Simulation summary

IrFe2Ni (P3m1, trigonal) / r²SCAN / net spin moment: 1.75 μ_B/atom
MnPtTe2 (Pmma, orthorhombic), uniaxial ε_[100] = +2%, ε_⊥ = 0 / GGA-PBEsol / net spin moment: 0.84 μ_B/atom
MnSbSe2I (C2/m, monoclinic), ferromagnetically ordered / WC / net spin moment: 1.00 μ_B/atom
Sr2ZrRuO6 (I4/m, tetragonal) / GGA-PBEsol / net spin moment: 0.20 μ_B/atom
YCr3ZnO8 (P3m1, trigonal) / PBE+U / net spin moment: 0.54 μ_B/atom
Sr5Ni2Cr3O14 (C2/m) / PBE+U / net spin moment: 0.17 μ_B/atom
hexagonal FeSe (P63/mmc, hexagonal) / SCAN / net spin moment: 1.43 μ_B/atom
NiO8Cl2, sheet, strained -0.5% along both in-plane axes / PBEsol+U / net spin moment: 0.18 μ_B/atom
SrRuO3 (I4/mcm) / GGA-PBEsol / net spin moment: 0.00 μ_B/atom; vs measured: SrRuO3 (orthorhombic perovskite, Pnma): saturation moment per atom 0.28 μB
Y2CrMnO6 (P-6m2, hexagonal), biaxial ε_∥ = +2.4%, (10-10) plane / GGA-PBE / net spin moment: 0.70 μ_B/atom
MgFeGaO4 (Ccc2, orthorhombic) / PBE+U / net spin moment: 0.00 μ_B/atom
Ta3CrSe8, sheet / LDA (remark: doubtful) / net spin moment: 0.12 μ_B/atom